Simulation summary

compound & symmetry & case & functional & remark & result \\
\hline
tetragonal beryllium mercury telluride (BeHg$_3$Te$_4$) & P-4m2 & - & revTPSS & doubtful: the gap is so narrow that the bands may be crossed or inverted & calculated band gap 0.02 eV \\
TiSn3SSe7 & P3m1 & - & rVV10 & - & lowest optical phonon at the zone centre (negative if imaginary) 10.77 cm⁻¹ \\
monoclinic yttrium boride (YB) & P2$_1$/m & - & r2SCAN+D3(BJ) & - & density of states within about 0.4 eV of the Fermi level 0.608 states/eV per atom \\
trigonal intermetallic Nb$_2$Ru & P-3m1 & pressurized to 4 GPa & HSE & - & calculated band gap 0.00 eV \\